Simulation summary

Formula & Space group & Theory & Remark & Energy of mixing from MgHgTe2 and MgHgSe2 in the Pmn21 structure [meV/atom] \\
\hline
HgMgTeSe & Pm, monoclinic & HSE06 & doubtful: it includes the strain energy of another functional's geometry & 15.80 \\